First-principles data

Task: estimate the DFT-PBEsol result for the band of the Si-O stretch of OH bonded to Si (one mode per cell) at the reacting site after the step O-H* + GaMe3 → O-GaMe2* + CH4 on α-cristobalite SiO₂(101) surface with 4.9 single silanol groups per nm² (cell area 1.6 nm²) (remark: such values missed their lab check in r2SCAN+rVV10; the product may have lower forms).
Answer: harmonic frequency 901 cm⁻¹

Q: What does r²SCAN+rVV10 give for a gain peak (mostly the antisymmetric deformation of CH3 bonded to N; the higher in wavenumber of 2 such) in the infrared difference spectrum (after less before, reacting groups only, field normal to the surface, 20 cm-1 line width) of the step Si-H* + Hf(NEtMe)4 → Si-Hf(NEtMe)3* + HNEtMe on Si(100)-(2×1):H with one H bonded to each Si of every dimer (cell area 1.2 nm²) (remark: the product may have lower forms)?
A: The harmonic frequency is 1496 cm⁻¹.

Task: estimate the r²SCAN+rVV10 result for a gain peak (mostly the symmetric N-H stretch of hydrogen-bonded NH2 bonded to Si) in the infrared difference spectrum (after less before, reacting groups only, field normal to the surface, 20 cm-1 line width) of the step N-H* + Ru(EtCp)(dmpd) → N-Ru(EtCp)* + Hdmpd (dmpd = 2,4-dimethylpentadienyl) on β-Si3N4(0001) with 6.0 NH2 and 6.0 NH per nm² (1.5 nm² cell) (remark: such values missed their lab check in r2SCAN+rVV10; the product may have lower forms).
Answer: harmonic frequency 3421 cm⁻¹

Q: What does RPBE at r²SCAN's lattice give for a pair made of silicon substituting for hafnium and zirconium substituting for hafnium in hafnium oxide HfO₂ (Pca2₁) (charge -1, C1 symmetry, local vibrational mode: the only one, mainly a stretch of O-Si) (remark: its lab check passed, but had no case like this; may lie within the host's longitudinal optical band)?
A: The harmonic vibrational frequency is 781 cm⁻¹.